Computed values

## ZnAuO2 in P-1
r2SCAN shifted to the HSE06 gap results
refractive index at 589 nm (at 35° from a): 2.41
refractive index at 589 nm (at 32° from b): 2.81
refractive index at 589 nm (at 31° from c): 3.20